CaPbHf2O6 (Amm2) was studied in LDA, where its electron effective mass equals 0.79 m₀.
YSc4GaN6 (Cm) (+1% biaxial strain in the (100) plane, other dimensions held) was studied in PBEsol, where its electron effective mass equals 0.24 m₀.
W3MoSe6Te2 (Pmm2) was studied in LDA, where its electron effective mass equals 0.60 m₀.
Within PBE+D3(BJ), GaAlBN3 (P63mc) (remark: doubtful) is found to have an electron effective mass of 0.86 m₀.
Within LDA, AlScO3 (P3m1) is found to have an electron effective mass of 0.46 m₀.
Within rev-vdW-DF2, GeBi3SbTe7 (P3m1) is found to have an electron effective mass of 0.12 m₀.
Within PBE, Sr4AlNbO8 (C2/m) (remark: doubtful) is found to have an electron effective mass of 1.07 m₀.
Within LDA, LaScO3 (P3m1) is found to have an electron effective mass of 1.01 m₀.
Pb3F5Br (Cmc21) (at 4.5 GPa) was studied in rSCAN (remark: doubtful), where its electron effective mass equals 0.93 m₀.
Within r2SCAN, BaPbTi2O6 (P4/mmm) (remark: doubtful) is found to have an electron effective mass of 0.69 m₀.
Y2GeO5 (C2/c) (-1.2% biaxial strain in the (100) plane) was studied in PBEsol, where its electron effective mass equals 0.46 m₀.
cerussite (PbCO3) (Pnma) was studied in PBEsol, where its electron effective mass equals 0.64 m₀.
Within r2SCAN+D3(BJ), Be4I5Br3 (P1) (-1.5% biaxial strain in the (001) plane) is found to have an electron effective mass of 0.87 m₀.
Within GLLB-SC, TiSiC2 (P3m1) (at 9 GPa) is found to have an electron effective mass of 1.02 m₀.
TiSn2Si3O12 (P2) (+2% biaxial strain in the (100) plane, other dimensions held) was studied in PBEsol, where its electron effective mass equals 0.91 m₀.
La2YAl3O9 (Cmmm) was studied in AM05, where its electron effective mass equals 0.53 m₀.
Within RPBE, orthorhombic MgSiN2 (Pna2_1) is found to have an electron effective mass of 0.36 m₀.
YNbO4 (P-4m2) (at 10 GPa) was studied in PBEsol (remark: doubtful), where its electron effective mass equals 0.57 m₀.
Al2AsSb (P3m1) was studied in LDA, where its electron effective mass equals 0.11 m₀.
A free-standing 2D crystal of In2ClBr (+3% biaxial strain in its plane) was studied in WC, where its electron effective mass equals 0.35 m₀.
Within LDA, CsPbSnBr5 (Fmmm) is found to have an electron effective mass of 0.42 m₀.
W3MoS4Se4 (Pm) (+0.75% uniaxial strain along [010]) was studied in PBE+D3(BJ) (remark: doubtful), where its electron effective mass equals 0.65 m₀.
Zn6SeTe5 (P3m1) (+2% uniaxial strain along [1-100]) was studied in vdW-DF-cx, where its electron effective mass equals 0.12 m₀.
CdZnTe2 (Cm) (+3% biaxial strain in the (001) plane) was studied in PBEsol, where its electron effective mass equals 0.07 m₀.